Simulation summary

| Compound | Symmetry | System | Method | Calculated band gap [eV] |
|---|---|---|---|---|
| Sc3Cu4 | I4/mmm | +1.6% biaxial strain in the (001) plane, other dimensions held | HISS | 0.00 |